Simulation summary

ordered W0.5Mo0.5 (space group No. 65), (100) facet, 11.0 Å film by SevenNet-l3i5 (machine-learned potential) → surface energy σ 4.4 J m⁻²
LiNi2Sn (space group Fm-3m), (110) surface, 6.4 Å film by DFT (LDA) (remark: doubtful: it includes the strain energy of another functional's geometry) → surface energy σ 1.3 J m⁻²
wurtzite magnesium telluride (space group No. 186), (10-10) facet, 8.0 Å film by PBE+D3(BJ) (remark: doubtful: it includes the strain energy of another functional's geometry) → surface energy σ 0.4 J m⁻²
AlBN2 (space group No. 160), (11-20) facet, 7.1 Å film by PBEsol+D3(BJ) (remark: doubtful: it includes the strain energy of another functional's geometry) → surface energy σ 1.9 J m⁻²
ZrTiW2N2 (space group Amm2), (010) surface, 3.5 Å film by DFT (r2SCAN) (remark: doubtful: it includes the strain energy of another functional's geometry) → surface energy σ 2.6 J m⁻²
ordered Ba0.5Sr0.5Si2 (space group No. 20), (110) facet, 6.7 Å film by DFT (r2SCAN) → surface energy σ 0.9 J m⁻²
Al2GaB3N3P3 (space group No. 157), (10-10) facet, 9.6 Å film by DFT-PBE → surface energy σ 1.2 J m⁻²
Ag2CuSn (space group No. 31), (100) facet, 9.2 Å film by DFT-PBEsol → surface energy σ 0.8 J m⁻²
Au3Cu (space group Pm-3m), (111) surface, 4.6 Å film by DFT-PBEsol → surface energy σ 1.1 J m⁻²
TiW (space group Cmmm), (100) surface, 11.0 Å film by DFT-PBEsol → surface energy σ 2.9 J m⁻²
EuGaAl2As (space group No. 156), (11-20) facet, 6.3 Å film by MACE-MPA-0 (machine-learned potential) → surface energy σ 0.7 J m⁻²
Be2Cd3S4Te (space group No. 119), (100) facet, 3.9 Å film by r²SCAN+D3(BJ) (remark: doubtful: it includes the strain energy of another functional's geometry) → surface energy σ 0.4 J m⁻²